{"formula": "rocksalt tin monophosphide", "xc": "r2SCAN", "unscreened plasma energy of free electrons [eV]": 8.81, "lowest plasmon [eV]": 1.54, "interband onset [eV]": 1.47, "width of clear window above plasmon [eV]": 0.00, "sunlight absorbed by an opaque piece [%]": 29, "daylight through a 10 nm film [%]": 9}
{"formula": "Ba₂Ag₃Au", "sg": "Fmmm, orthorhombic", "xc": "r2SCAN", "unscreened plasma energy of free electrons [eV]": 3.90, "least unscreened plasma energy over polarisations [eV]": 3.19, "lowest plasmon [eV]": 7.42, "plasmonic quality −ε1/ε2 at 633 nm": 0.56, "sunlight absorbed by an opaque piece [%]": 45, "daylight through a 10 nm film [%]": 41}